First-principles data

Formula & Case & Theory & ¹⁴N isotropic hyperfine coupling constant [MHz] & ¹⁴N anisotropic hyperfine constant b (A∥ = a + 2b) [MHz] & ¹⁴N quadrupole coupling constant e²qQ/h [MHz] & Voronoi spin population of the atom [electrons] \\
\hline
wurtzite AlN & complex of Li substituting for Al and O substituting for N, charge 0, spin 1/2, about Cs symmetry, nucleus: N with 3 Al at 1.89 Å and 1 Li at 2.35 Å, with the most spin & PBEsol on HSE06 geometries & 13.0 & 24.5 & 3.77 & 0.530 \\